[hybrid DFT (HSE06)] Al5NAs4 (space group Cm), (010) face, d_slab = 7.7 Å: nearest-neighbor distance averaged over all atoms = 2.197 angstrom, slab thickness between the outermost nuclei = 6.541 angstrom, closest atom–atom distance = 1.808 angstrom
[DFT (r2SCAN)] TiNb3C2As2 (space group P3m1), (11-20) face, d_slab = 8.2 Å: nearest-neighbor distance averaged over all atoms = 2.246 angstrom, slab thickness between the outermost nuclei = 7.326 angstrom, closest atom–atom distance = 2.082 angstrom
[DFT (r2SCAN)] Sr2MgSn (space group Fm-3m), (110) face, d_slab = 17.0 Å: nearest-neighbor distance averaged over all atoms = 3.449 angstrom, slab thickness between the outermost nuclei = 14.87 angstrom, closest atom–atom distance = 3.397 angstrom
[DFT (r2SCAN)] TaCoNiSi3 (space group R3m), (11-20) face, d_slab = 9.6 Å: nearest-neighbor distance averaged over all atoms = 2.297 angstrom, slab thickness between the outermost nuclei = 7.840 angstrom, closest atom–atom distance = 2.244 angstrom
[DFT (r2SCAN)] Li2S (space group P63/mmc), (11-20) surface, 5.8 Å film: nearest-neighbor distance averaged over all atoms = 2.297 angstrom, slab thickness between the outermost nuclei = 3.818 angstrom
[DFT (r2SCAN)] SrPtIn4 (space group Cmcm), (110) surface, 8.8 Å film: nearest-neighbor distance averaged over all atoms = 2.853 angstrom, slab thickness between the outermost nuclei = 7.832 angstrom, closest atom–atom distance = 2.699 angstrom
[DFT (r2SCAN)] LaSeO3F (space group P-1), (010) surface, 13.4 Å film: nearest-neighbor distance averaged over all atoms = 1.908 angstrom, slab thickness between the outermost nuclei = 12.27 angstrom, closest atom–atom distance = 1.691 angstrom
[r2SCAN+D3(BJ)] ordered HfTaS1.5Se2.5 (space group Pm), 2D slab, 1L: nearest-neighbor distance averaged over all atoms = 2.552 angstrom, height difference Δz between the highest and lowest atoms = 3.377 angstrom, a-axis length = 3.567 angstrom, lattice parameter b = 12.37 angstrom
[DFT (PBEsol)] Zr2MoCu, film with its surfaces parallel to the (110) planes, approximately 7 Å thick, with Zn on the outermost Cu sites: nearest-neighbor distance averaged over all atoms = 2.784 angstrom, height difference Δz between the highest and lowest atoms = 4.837 angstrom, first-neighbor distance from a substitutional site to the film's host atoms = 2.869 angstrom
[DFT (PBEsol)] Ti4CrAlC2 (space group P-6m2), (11-20) surface, 6.0 Å film (remark: doubtful): nearest-neighbor distance averaged over all atoms = 2.113 angstrom, slab thickness between the outermost nuclei = 4.462 angstrom, closest atom–atom distance = 1.964 angstrom
[hybrid DFT (HSE06)] RbNbCl6 (space group R-3m), (11-20) face, d_slab = 14.4 Å: nearest-neighbor distance averaged over all atoms = 2.492 angstrom, slab thickness between the outermost nuclei = 13.33 angstrom, closest atom–atom distance = 2.330 angstrom
[DFT (PBEsol)] Nb2IrPd, film with its surfaces parallel to the (110) planes, approximately 8 Å thick, with V on the outermost Nb sites: nearest-neighbor distance averaged over all atoms = 2.588 angstrom, height difference Δz between the highest and lowest atoms = 5.827 angstrom, first-neighbor distance from a substitutional site to the film's host atoms = 2.466 angstrom